1. trigonal CaMgSe₂ in P3m1, trigonal: HSE06 hybrid DFT computed Eg^dir 2.90 eV, calculated density 3.41 g/cm3, ΔE vs. competing phases 121 meV atom⁻¹